Cs4Al2S5 in P-1 by r2SCAN+rVV10 shifted to the HSE06 gap → refractive index at 589 nm in a direction 38° from the b axis 1.95, index of refraction at 589 nm along a principal axis tilted 29° from a 1.97, n at 589 nm along the indicatrix axis 39° from the crystallographic c axis 2.01
HgBiSb in C2/m by r2SCAN+rVV10 → volume per atom 30 Å³/atom
ScZr4Zn in P4/mmm by r²SCAN (remark: metallic, and in good metals electrons carry most of the heat) → B/G 2.36, longitudinal elastic wave velocity (v$_l$) 4.75 km s⁻¹, v$_t$ 2.47 km s⁻¹, Debye velocity 2.76 km s⁻¹, Debye temperature T$_D$ 293 K, lower limit of lattice thermal conductivity 0.68 W/(m·K)
Sr$_5$Ca$_3$ in P4/mmm by r²SCAN → G 5.8 GPa, modulus of elasticity 15.3 GPa, transverse contraction ratio 0.31, calculated density 2.25 g/cm³, K 13.5 GPa, A$_U$ 2.6
Ba$_3$Ga$_2$SnO$_8$ in P$\bar{3}$m1 by r2SCAN with spin–orbit coupling → r2SCAN band gap with spin-orbit coupling 3.00 eV
Sr$_4$YIn$_5$ in P4/mmm by r²SCAN → Drude plasma energy ħΩ_p 4.49 eV, root-mean-square Fermi velocity 7.12 ×10⁵ m/s, λ × ρ$_0$ 18.4 ×10⁻¹⁶ Ω m², minimum plasma energy ħω_p 3.55 eV, highest plasma frequency ω$_p$ in any direction 4.90 eV, electrical resistivity times electron mean free path (ρ·λ) for transport along the best axis 15.9 ×10⁻¹⁶ Ω m²
BaCoCr$_2$O$_8$ in C2/m by r2SCAN+U → absolute value of eQV_zz/h at the cobalt nucleus 92.9 MHz, highest NQR transition frequency for Co 19.4 MHz, principal component of the electric field gradient at the chromium site 1.50 ×10²¹ V/m², EFG asymmetry (Cr) 0.12, absolute value of eQV_zz/h at the chromium nucleus 5.44 MHz, highest NQR transition frequency for Cr 2.73 MHz
Ag2CdI4 in I-42m by r2SCAN+rVV10 shifted to the HSE06 gap → long-wavelength refractive index 2.13, high-frequency dielectric constant 4.53, n at 589 nm 2.23, long-wavelength birefringence 0.013, optical birefringence at 589 nm 0.016, ν$_d$ 13